DFT results

Within r²SCAN+rVV10, Al6Cu2NiPt (Cm) is found to have a density of states within about 0.4 eV of the Fermi level of 0.208 states/eV per atom.
Within HSE, a Zn_Ga center (5-fold site) in Cu4Ga3La2Sn (C222) (1-in-9 replacement) is found to have a density of states within about 0.4 eV of the Fermi level of 0.439 states/eV per atom.
Within GGA-PBEsol, a neutral V_Ti center in IrTi2 (I4/mmm) (supercell of 27 atoms) is found to have a density of states within about 0.4 eV of the Fermi level of 0.819 states/eV per atom.
Ta (P63/mmc) was studied in GGA-PBEsol, where its density of states within about 0.4 eV of the Fermi level equals 0.718 states/eV per atom.